First-principles data

- tetragonal SrTiO3 (space group I4/mcm), vanadium at the titanium position, charge -1, spin 1, about C1 symmetry, nucleus: O with 1 Ti at 1.88 Å, 1 V at 1.99 Å and 3 Sr at 2.66 to 2.76 Å, 1.99 Å from the atom with the most spin, mean of 2 alike: hybrid DFT (HSE06) (remark: some of the distortion may be the host's own) ¹⁷O A-tensor eigenvalue of smallest magnitude 1.51 MHz, ¹⁷O principal hyperfine coupling constant (middle by magnitude) 3.76 MHz, ¹⁷O HFC principal value Aii (greatest in magnitude) 5.29 MHz, core-polarization contribution to the ¹⁷O isotropic hyperfine coupling constant -0.69 MHz
- rutile TiO2 (space group P42/mnm), F on O's site next to F on O's site, charge +1, spin 1/2, about C1 symmetry, nucleus: O with 3 Ti at 1.86 to 2.02 Å, 2.02 Å from the atom with the most spin: hybrid DFT (HSE06) (remark: this charge is never the stable one) ¹⁷O A-tensor eigenvalue of smallest magnitude 0.80 MHz, ¹⁷O principal hyperfine coupling constant (middle by magnitude) 8.08 MHz, ¹⁷O HFC principal value Aii (greatest in magnitude) 9.73 MHz, core-polarization contribution to the ¹⁷O isotropic hyperfine coupling constant -1.22 MHz
- HfZrO4 (space group Pc), fluorine at the oxygen position complexed with aluminum at the zirconium position, polar orthorhombic phase, Hf and Zr in alternate (001) planes, charge -1, spin 1/2, on the O site with 1 Hf and 2 Zr at a mean 2.11 Å, about C1 symmetry, nucleus: O with 2 Zr at 2.11 to 2.31 Å and 2 Hf at 2.13 to 2.18 Å, 2.31 Å from the atom with the most spin: hybrid DFT (HSE06) ¹⁷O A-tensor eigenvalue of smallest magnitude -2.27 MHz, ¹⁷O principal hyperfine coupling constant (middle by magnitude) -2.88 MHz, ¹⁷O HFC principal value Aii (greatest in magnitude) -21.0 MHz, core-polarization contribution to the ¹⁷O isotropic hyperfine coupling constant 3.99 MHz
- HfO2 (space group Pca21), Ti on Hf's site next to Zr on Hf's site, charge +1, spin 1/2, about C1 symmetry, nucleus: O with 3 Hf at 2.05 to 2.15 Å, 2.71 Å from the atom with the most spin: hybrid DFT (HSE06) (remark: a lower, rearranged state exists; the electron may be partly the host's own) ¹⁷O A-tensor eigenvalue of smallest magnitude 0.50 MHz, ¹⁷O principal hyperfine coupling constant (middle by magnitude) 0.71 MHz, ¹⁷O HFC principal value Aii (greatest in magnitude) -18.8 MHz, core-polarization contribution to the ¹⁷O isotropic hyperfine coupling constant 5.33 MHz
- MgO (space group Fm-3m), cobalt at the magnesium position, charge +2, spin 1/2, about D3d symmetry, nucleus: O with 1 Co at 1.92 Å and 5 Mg at 2.13 to 2.36 Å, 1.92 Å from the atom with the most spin, mean of 6 alike: hybrid DFT (HSE06) ¹⁷O A-tensor eigenvalue of smallest magnitude -5.69 MHz, ¹⁷O principal hyperfine coupling constant (middle by magnitude) 15.7 MHz, ¹⁷O HFC principal value Aii (greatest in magnitude) -17.1 MHz, core-polarization contribution to the ¹⁷O isotropic hyperfine coupling constant -4.29 MHz
- monoclinic Ga2O3, lithium at the gallium position complexed with hafnium at the gallium position, charge +1, spin 1, on the Ga site with 4 O at a mean 1.84 Å and the Ga site with 6 O at a mean 2.00 Å, about C1 symmetry, nucleus: O with 2 Ga at 1.89 to 2.01 Å and 1 Li at 1.93 Å, 2.99 Å from the atom with the most spin: hybrid DFT (HSE06) ¹⁷O A-tensor eigenvalue of smallest magnitude 33.9 MHz, ¹⁷O principal hyperfine coupling constant (middle by magnitude) 34.6 MHz, ¹⁷O HFC principal value Aii (greatest in magnitude) -157 MHz, core-polarization contribution to the ¹⁷O isotropic hyperfine coupling constant 54.5 MHz
- α-Al2O3 (space group R-3c), Ga on Al's site next to Mg on Al's site, charge +2, spin 3/2, about C1 symmetry, nucleus: O with 3 Al at 1.90 to 1.99 Å, 2.69 Å from the atom with the most spin, the lower in isotropic coupling's size of 2 such: hybrid DFT (HSE06) ¹⁷O A-tensor eigenvalue of smallest magnitude 21.3 MHz, ¹⁷O principal hyperfine coupling constant (middle by magnitude) 23.4 MHz, ¹⁷O HFC principal value Aii (greatest in magnitude) -99.0 MHz, core-polarization contribution to the ¹⁷O isotropic hyperfine coupling constant 34.9 MHz
- cubic Y2O3, aluminum at the yttrium position complexed with aluminum at the yttrium position, charge +1, spin 1/2, on the Y site with 6 O at a mean 2.28 Å and the Y site with 6 O at a mean 2.28 Å, about C1 symmetry, nucleus: O with 1 Al at 1.82 Å and 2 Y at 2.33 to 2.35 Å, 2.84 Å from the atom with the most spin: hybrid DFT (HSE06) (remark: a lower, rearranged state exists) ¹⁷O A-tensor eigenvalue of smallest magnitude 0.75 MHz, ¹⁷O principal hyperfine coupling constant (middle by magnitude) 0.92 MHz, ¹⁷O HFC principal value Aii (greatest in magnitude) -35.7 MHz, core-polarization contribution to the ¹⁷O isotropic hyperfine coupling constant 10.3 MHz
- m-ZrO2, tantalum at the zirconium position complexed with aluminum at the zirconium position, charge +1, spin 1/2, about C1 symmetry, nucleus: O with 3 Zr at 2.04 to 2.18 Å, 2.98 Å from the atom with the most spin: hybrid DFT (HSE06) (remark: a lower, rearranged state exists) ¹⁷O A-tensor eigenvalue of smallest magnitude 0.28 MHz, ¹⁷O principal hyperfine coupling constant (middle by magnitude) 0.53 MHz, ¹⁷O HFC principal value Aii (greatest in magnitude) -9.72 MHz, core-polarization contribution to the ¹⁷O isotropic hyperfine coupling constant 2.70 MHz
- hexagonal La2O3 (space group P-3m1), interstitial O next to interstitial O, charge -1, spin 1/2, about C1 symmetry, nucleus: O with 4 La at 2.34 to 2.42 Å and 1 O at 2.49 Å, 2.49 Å from the atom with the most spin: hybrid DFT (HSE06) (remark: this charge is never the stable one) ¹⁷O A-tensor eigenvalue of smallest magnitude -3.02 MHz, ¹⁷O principal hyperfine coupling constant (middle by magnitude) -3.15 MHz, ¹⁷O HFC principal value Aii (greatest in magnitude) -52.0 MHz, core-polarization contribution to the ¹⁷O isotropic hyperfine coupling constant 14.0 MHz
- bixbyite In2O3, magnesium at the indium position complexed with germanium at the indium position, charge +1, spin 1/2, on the In site with 6 O at a mean 2.18 Å and the In site with 6 O at a mean 2.19 Å, about C1 symmetry, nucleus: O with 1 Mg at 2.12 Å and 2 In at 2.29 to 2.32 Å, with the most spin: hybrid DFT (HSE06) (remark: a lower, rearranged state exists) ¹⁷O A-tensor eigenvalue of smallest magnitude 64.5 MHz, ¹⁷O principal hyperfine coupling constant (middle by magnitude) 66.6 MHz, ¹⁷O HFC principal value Aii (greatest in magnitude) -279 MHz, core-polarization contribution to the ¹⁷O isotropic hyperfine coupling constant 99.5 MHz
- rutile GeO2, silicon at the germanium position complexed with nitrogen at the oxygen position, charge 0, spin 1/2, about C2v symmetry, nucleus: O with 3 Ge at 1.89 to 1.90 Å, 2.51 Å from the atom with the most spin: hybrid DFT (HSE06) ¹⁷O A-tensor eigenvalue of smallest magnitude 3.25 MHz, ¹⁷O principal hyperfine coupling constant (middle by magnitude) 6.11 MHz, ¹⁷O HFC principal value Aii (greatest in magnitude) 7.14 MHz, core-polarization contribution to the ¹⁷O isotropic hyperfine coupling constant 0.12 MHz
- cassiterite (SnO2), osmium at the tin position, charge +1, spin 3/2, about D2h symmetry, nucleus: O with 1 Os at 1.96 Å and 2 Sn at 2.11 to 2.13 Å, 1.96 Å from the atom with the most spin, mean of 4 alike: hybrid DFT (HSE06) ¹⁷O A-tensor eigenvalue of smallest magnitude -1.14 MHz, ¹⁷O principal hyperfine coupling constant (middle by magnitude) 4.49 MHz, ¹⁷O HFC principal value Aii (greatest in magnitude) -12.2 MHz, core-polarization contribution to the ¹⁷O isotropic hyperfine coupling constant 4.60 MHz
- HfSiO4 (space group I41/amd), titanium at the hafnium position complexed with aluminum at the silicon position, charge +1, spin 1, about C1 symmetry, nucleus: O with 1 Al at 1.76 Å, 1 Ti at 1.95 Å and 1 Hf at 2.81 Å, 2.89 Å from the atom with the most spin: hybrid DFT (HSE06) ¹⁷O A-tensor eigenvalue of smallest magnitude 15.3 MHz, ¹⁷O principal hyperfine coupling constant (middle by magnitude) 19.1 MHz, ¹⁷O HFC principal value Aii (greatest in magnitude) -128 MHz, core-polarization contribution to the ¹⁷O isotropic hyperfine coupling constant 43.2 MHz
- 4H-SiC (space group P63mc), O on C's site next to Si on C's site, 4H polytype, charge +1, spin 1/2, on the hexagonal site of C and the quasi-cubic site of C, about Cs symmetry, nucleus: O with 3 Si at 1.78 to 1.81 Å, part of the defect, 2.7 Å from the atom with the most spin: hybrid DFT (HSE06) (remark: this charge is never the stable one) ¹⁷O A-tensor eigenvalue of smallest magnitude -130 MHz, ¹⁷O principal hyperfine coupling constant (middle by magnitude) -130 MHz, ¹⁷O HFC principal value Aii (greatest in magnitude) -156 MHz, core-polarization contribution to the ¹⁷O isotropic hyperfine coupling constant 4.57 MHz
- wurtzite ZnO, sodium at the zinc position complexed with sodium at the zinc position, charge -1, spin 1/2, about Cs symmetry, nucleus: O with 3 Zn at 1.92 to 1.93 Å and 1 Na at 2.19 Å, 3.3 Å from the atom with the most spin: hybrid DFT (HSE06) ¹⁷O A-tensor eigenvalue of smallest magnitude 1.07 MHz, ¹⁷O principal hyperfine coupling constant (middle by magnitude) 1.17 MHz, ¹⁷O HFC principal value Aii (greatest in magnitude) -12.4 MHz, core-polarization contribution to the ¹⁷O isotropic hyperfine coupling constant 3.72 MHz